First-principles data

We ran r²SCAN+rVV10 on a surface Ga atom (bonded to 4 O, and to Cl of the adsorbate; 1.9 Å below the adsorbate-free surface's top heavy atom) beside intact adsorbed BCl3 on bare amorphous InGaZnO4 substrate (coverage 0.86 per nm²) (remark: one small patch, and a learned potential made the glass; partly dissociated, with a bond stretched by over 18%; at best metastable, as a reacted form is lower) and found that its minimum bond distance r_min(Ga–O) is 1.82 Å, its max. Ga-O bond distance is 2.04 Å and its Ga–Cl bond length to the adsorbate is 2.38 Å.